Simulation summary

formula, space group, system, functional, remark, result
zinc-blende boron monoarsenide, -, "W at the B position (W_B), charge -1, W relaxed off the site, like an interstitial beside a vacancy, no free-carrier scattering, 1e20 defects/cm³", r²SCAN + T-matrix and Boltzmann transport, "this method missed its lab check on dopants that give free carriers; rough, as its electronic state depends on the k-points", "κL (300 K, defect mass perturbation only) 120 W/m·K; κL (300 K, defect IFC perturbation only) 77.2 W/m·K"
the reaction AlH(CH3)2* + CuI* → AlH(CH3)2I* + Cu* on Al-terminated θ-CuAl2(001), -, -, rev-vdW-DF2, this method missed its lab check; the surface itself rearranges, transition-state energy relative to the separately adsorbed reactants 0.63 eV
W (wolfram), Im3̄m, "F at a vacancy trap site, F next to 5 W", r²SCAN, -, Bader charge on F -0.79 e; V_Bader(F) 9.0 Å³
a-Al₂O₃ slab with 7.2 surface OH per nm², -, "reaction [C3H7O]* + MoCl5 → Cl* + [C3H7O]MoCl4 at a full inhibitor layer of isopropanol (bound by iPrOH + OH* → C3H7O* + H2O; 3.6 per nm²), less one molecule per cell,, 1.11 nm² cell, gas at 10 Pa", transition-state theory on HSE06-D3(BJ)//r²SCAN+rVV10, not checked against measurements; an unconfirmed saddle; one patch of a glass that a learned potential made; the slab has a lower form; with estimated vibrations, Arrhenius activation energy of the reaction from the adsorbed state at 400 °C 0.10 eV; log10(k/s⁻¹) from the adsorbed state at 400 °C 12.5; log10 of the backward rate constant (s⁻¹) at 400 °C 6.8; log10 of the reaction probability at 400 °C -0.4
amorphous HfO2 with 6.7 OH per nm², -, "reaction O-H* + HfCp2Me2 → O-Hf(C5H5)Me2* + CpH (HfCp2Me2 = bis(cyclopentadienyl)dimethylhafnium) at a full inhibitor layer of aniline (bound by aniline + OH* → C6H6N* + H2O; 4.2 per nm²), 1.19 nm² cell, gas at 10 Pa", transition-state theory on r²SCAN+rVV10, "not checked against measurements; from a constrained structure, not a true saddle; one patch of a glass that a learned potential made; with estimated vibrations", log10(ν / s⁻¹) of the reaction out of the adsorbed state at 250 °C 11.3; log10(k/s⁻¹) from the adsorbed state at 250 °C -46.7
clean TiN (100) facet, -, "tricarbonyl(2,3-dimethylbutadiene)ruthenium adsorbed on a full inhibitor layer of trimethoxy(propyl)silane (bound by Si(nPr)(OMe)3 → SiC5H13O2* + CH3O*; 1.7 per nm²), 1.78 nm² cell", r²SCAN+rVV10, not checked against measurements; its electronic state is in doubt, molecular ΔE_ads (negative for binding) -0.58 eV
In-Ga-O in the amorphous phase (In:Ga at. ratio 1:2), -, "Ga atom (bonded to 4 O; 3.42 Å from the defect) at an O vacancy holding one H (charge -1; as H on metal; the missing O was bonded to 2 In and 1 Ga; nearest metals Ga at 1.5 Å, In at 2.0 Å, In at 2.4 Å, Ga at 3.0 Å and Ga at 3.4 Å)", LAK on r²SCAN geometries, "such values missed their lab check; a learned potential made the glass; metals trap two of the electrons, and in HSE06 such forms are almost never as stable as charge +1", C_Q (e²qQ/h) of ⁷¹Ga -19.1 MHz
a-In-Zn-O (In:Zn = 5:1) containing an O_i defect, -, "at a site where it rests at charge 0 as a peroxide ion, with O bonded to In at 2.31 Å, In at 2.36 Å, In at 2.42 Å, and O bonded to Zn at 2.06 Å, In at 2.20 Å, In at 2.39 Å, Fermi level at the conduction band minimum, against ½O2", HSE06, "a learned potential made the glass; not checked against measurements, and a related check on crystals missed; a single hole may be bound too weakly; one site in one model; a lower form of another sort isn't counted", formation energy of the defect in the -1 charge state 0.79 eV
gas-phase dissociation HfCp2(OH)2⁺ → HfCp2(OH)⁺ + OH, -, -, ωB97M-V//ωB97X-D3(BJ), not checked against measurements, E_diss at 0 K 2.54 eV
CH₃C(O)₂CHC(CH₃)O* fragmentation step giving CH₃C(CH)O* + CH₃C(O)O* on an Ru(0001) slab, -, -, harmonic transition-state theory on r²SCAN+rVV10//rev-vdW-DF2, the same calculation in rev-vdW-DF2 missed its lab check on barriers, "log10 kf(200 °C) in s⁻¹ 8.9; log10 kf(300 °C) in s⁻¹ 9.8; log10 kf(400 °C) in s⁻¹ 10.4; log10 of the site-normalized backward rate constant in s⁻¹ at unit coverages, 300 °C -2.7"
"Ge-doped t-ZrO₂ (P42/nmc) at 12.5% of cation sites, with dopants filling successive neighbouring cation planes perpendicular to the polar-phase c axis", -, "stress-free, Zr28Ge4O64 cell", r²SCAN+rVV10, -, mean qB(Ge) 2.50 e; mean qB(Zr) 2.70 e; mean qB(O) -1.34 e
non-crystalline InGaZnO₄, -, "O atom (bonded to 1 In and 2 Ga; 2.70 Å from the defect) at an O vacancy holding two H (charge 0; as two H on metals; the missing O was bonded to 1 In, 1 Ga and 1 Zn; nearest metals Ga at 1.9 Å, Zn at 2.3 Å, In at 2.5 Å, Ga at 2.8 Å and Ga at 3.1 Å)", r²SCAN, such values missed their lab check; a learned potential made the glass; includes a lasting rearrangement of the glass, NQCC C_Q for ¹⁷O 5.15 MHz; electric-field-gradient (EFG) asymmetry η 0.09
In(NH₂)⁺ + NH₂ + 2e⁻ channel in electron ionization of gas-phase In(NH₂)₂, -, -, B2GP-PLYP-D3(BJ)//ωB97X-D3(BJ), not checked against measurements, 0 K thermochemical limit for the reaction 8.99 eV
trigonal tellurium, P3₁21, interstitial P (Pᵢ), DD-RSH-CAM, "an unsure finite-size correction; a lower state may be missing; spin-orbit coupling matters here, and is left out; this method missed its lab check", transition level ε(+/-) measured from the VBM 0.24 eV; transition level ε(+/-) measured down from the CBM 0.20 eV
a-Si₃N₄ with 4.3 NH₂/nm² and 4.3 NH/nm², -, "C atom (bonded to H and 2 C; one of 4 alike) of intact adsorbed MgCp2, coverage 0.86 per nm²", HSE06 ΔSCF on r²SCAN+rVV10 geometries, "not checked against measurements; one small patch, and a learned potential made the glass; the surface is metastable, as it has a lower form; partly dissociated, with a bond stretched by over 18%", "C 1s binding energy shift relative to C bonded to H, 2 C and Mg in gas-phase MgCp2 -2.76 eV"
dissociation of TiF₂(NH₂) into TiF(NH₂) and F in the gas phase, -, -, PBE0-D3(BJ)//ωB97X-D3(BJ), not checked against measurements, 0 K bond dissociation energy 6.37 eV
the gas-phase dissociative ionization e⁻ + Cr(acac) → Cr⁺ + acac + 2 e⁻, -, acac: acetylacetonato, B2GP-PLYP-D3(BJ)//ωB97X-D3(BJ), not checked against measurements, 0 K thermochemical limit for the reaction 10.38 eV
Co(CO)₄ adsorbed on Si-terminated CoSi₂(111) with 16.1 × 10¹⁴ atoms/cm² of predeposited Si, -, 1.12 nm² cell, r²SCAN+rVV10//rev-vdW-DF2, the same calculation in rev-vdW-DF2 missed its lab check on clean surfaces, adsorption energy E_ads (negative = bound) -1.71 eV; adsorption energy penalty vs. the clean surface (positive = weaker binding) 0.37 eV
amorphous SiO2 with 4.1 OH per nm², -, "band of the O-H stretch of hydrogen-bonded OH bonded to Hf and Si (one mode per cell) at the reacting site before the step O-H* + O-HfCl3* → (O)2HfCl2* + HCl (earlier: HfCl4 binds at O-H and loses Cl as HCl), 1.5 nm² cell", r²SCAN+rVV10, "such values missed their lab check in r2SCAN+rVV10; one small patch, and a learned potential made the glass; rough for a hydrogen-bonded group", fundamental frequency in the Morse oscillator model 3235 1/cm
the gas-phase dissociative electron attachment e⁻ + IrH2F → IrHF⁻ + H, -, -, B2GP-PLYP-D3(BJ)//ωB97X-D3(BJ), not checked against measurements, 0 K thermochemical limit for the reaction 0.49 eV
"Mg-substituted InAs (F-43m, 3.7% Mg occupancy on the In site, 6.6×10²⁰ cm⁻³)", -, "periodic array of neutral dopants, at the undoped r2SCAN+rVV10 lattice, no spin-orbit coupling", LAK on r²SCAN geometries, not checked against measurements, "ΔEV on doping (host-core aligned) 0.035 eV; fraction of spectral weight preserved at the valence band edge 99 %; Mg-projected weight of the valence-band edge 0.3 %; CBM energy of the doped crystal relative to the pristine CBM, after alignment at the host cores 0.098 eV; remaining spectral weight at the bottom of the conduction band 97 %; Mg character at the bottom of the conduction band 0.3 %"
gaseous CF, -, name: carbon monofluoride, ωB97X-D3(BJ), -, R_C–F 1.274 angstrom
amorphous oxide with a metal composition of In:Ga:Zn = 1:2:1, -, "O atom (bonded to 3 Ga; 3.51 Å from the defect) at interstitial H (charge -1; as a hydroxyl; nearest metals Ga at 2.4 Å, In at 2.5 Å, Ga at 3.0 Å, In at 3.3 Å and Ga at 3.3 Å)", r²SCAN, "not checked against measurements; a learned potential made the glass; metals trap two of the electrons, and in HSE06 such forms are almost never as stable as charge +1; includes a lasting rearrangement of the glass; without the cell's charged background, about 0.2 eV higher per unit of positive charge; with the core hole its sign may differ", "O 1s BE shift (initial state only) vs. mean O BE of the defect-free film 0.34 eV; O 1s binding energy shift in the initial-state approximation, relative to the same atom without the defect -0.03 eV"
In-Ga-O in the amorphous phase (In:Ga at. ratio 1:5), -, "Ga atom (neighbours O at 1.78, 1.81 and 1.84 Å; nearest metal Ga at 2.82 Å; 1.47 Å from the defect) at an O vacancy (charge +1; the missing O was bonded to 1 In and 2 Ga; nearest metals Ga at 1.5 Å, Ga at 2.0 Å, In at 2.5 Å, Ga at 3.3 Å and Ga at 3.6 Å)", LAK on r²SCAN geometries, not checked against measurements; a learned potential made the glass; the isotropic part lacks core polarization; this form is never the stable one in HSE06, ⁶⁹Ga isotropic HFC constant 534 MHz; ⁶⁹Ga hyperfine tensor principal component with the smallest absolute value 479 MHz; gallium-69 principal hyperfine parameter A of intermediate magnitude 483 MHz; largest-magnitude ⁶⁹Ga A-tensor principal component 642 MHz
elementary step CCH₂CH₂CCCH₂CHC* + O* → CCH₂CH₂CCCHCHC* + OH* on Ir(111), -, -, optB88-vdW//rev-vdW-DF2, the same calculation in rev-vdW-DF2 missed its lab check; a much lower path may exist, transition-state energy relative to the separately adsorbed reactants 1.48 eV
gaseous SiMe3(nPr), -, name: trimethyl(propyl)silane, B2GP-PLYP-D3(BJ)//ωB97X-D3(BJ), not checked against measurements, vertical ionisation energy (VIE) 9.79 eV; adiabatic ionisation potential (AIP) 8.78 eV
amorphous oxide with a metal composition of In:Ga:Zn = 2:1:1, -, "H atom (of a hydroxyl; nearest O at 0.967 and 2.04 Å; its O has Zn at 2.11 Å (which has 4 O), In at 2.22 Å (4 O), In at 2.26 Å (7 O)) at interstitial H (charge -1; as a hydroxyl; nearest metals Ga at 2.4 Å, In at 2.5 Å, In at 2.6 Å, Zn at 2.7 Å and In at 3.0 Å)", HSE06 on r²SCAN geometries, "such values missed their lab check, which had only other elements; a learned potential made the glass; it may ionize in a larger cell; metals trap two of the electrons, and in HSE06 such forms are almost never as stable as charge +1", ²H C_Q 0.291 MHz; electric-field-gradient (EFG) asymmetry η 0.04
silicon (100) surface in the 2×1 reconstruction with one hydrogen atom bonded to each dimer atom, -, "C atom (in C7H10Ru; bonded to 3 C and Ru) of the adsorbed product of the step Si-H* + Ru(EtCp)(dmpd) → Si-Ru(EtCp)* + Hdmpd (dmpd = 2,4-dimethylpentadienyl), coverage 0.85 per nm²", r²SCAN ΔSCF on r²SCAN+rVV10 geometries, "its lab check passed, but had no case like this; the product may have lower forms; less sure, as electrons probably drifted into a level that the hole pulls down", BE(C 1s) relative to E_vac of the surface prior to adsorption (single-line experimental calibration) 289.79 eV
reaction TiCl₂I(g) + e⁻ → TiClI⁻(g) + Cl(g), -, -, B2GP-PLYP-D3(BJ)//ωB97X-D3(BJ), not checked against measurements; a ground state's spin is unsure, 0 K thermochemical limit for the reaction 3.05 eV
gaseous TaF, -, name: tantalum monofluoride, B2GP-PLYP-D3(BJ)//ωB97X-D3(BJ), "the singlet is spin-contaminated, so the true gap is probably about twice this; spin-contaminated", S–T gap E_singlet − E_triplet (without ZPVE) 0.30 eV
an isolated pair of neutral Y and Hf atoms, -, "lowest electronic state found, the interaction energy over the bare nuclei's repulsion", scalar-relativistic r²SCAN, "not checked against measurements; lacks spin-orbit coupling, which matters here", screening function φ(1.8 Å) 0.000221; screening function φ(2 Å) 3.83e-05; screening function φ(2.2 Å) -4.88e-05; screening function φ(2.4 Å) -8.43e-05
"hydroxylated monoclinic ZrO2(-111), with 4.5 bridging OH per nm²", -, "reaction O-H* + Hf(NMe2)4 → O-Hf(NMe2)3* + HNMe2 (Hf(NMe2)4 = tetrakis(dimethylamido)hafnium) at a full inhibitor layer of butylphosphonic acid (bound by BuPO3H2 + OH* → PC4H10O3* + H2O; 4.5 per nm²), less one molecule per cell,, 1.33 nm² cell", ωB97M-V//r²SCAN+rVV10, not checked against measurements; the reference layer relaxed to a lower form; the separated products may be too high, "reaction energy to the fully separated products, referenced to the separated reactants 0.37 eV"